* intermetallic TaW₂ (space group P4/mmm): r²SCAN bulk modulus K 280 GPa